{"formula": "monoclinic Cu2HgGeS2Te2", "sg": "C2", "case": "biaxially strained by +2% in the (010) plane", "xc": "r2SCAN", "longest Te bond length in the first coordination shell [Å]": 2.804, "strain perpendicular to the (010) plane [%]": -2.415}
{"formula": "monoclinic ordered Cd0.6Zn0.4S0.2Te0.8", "sg": "Cm", "case": "biaxially strained by -2.4% in the (010) plane", "xc": "HSE06", "longest Te bond length in the first coordination shell [Å]": 2.814, "strain perpendicular to the (010) plane [%]": 2.083}
{"formula": "CdZn2SeTe2", "sg": "P2", "case": "-1.2% uniaxial strain along [010]", "xc": "HSE06", "longest Te bond length in the first coordination shell [Å]": 2.839, "mean transverse normal strain [%]": 0.416}
{"formula": "monoclinic AlGaTe3", "sg": "Cc", "case": "biaxially strained by +1% in the (100) plane", "xc": "HSE06", "longest Te bond length in the first coordination shell [Å]": 2.690, "strain perpendicular to the (100) plane [%]": -0.334}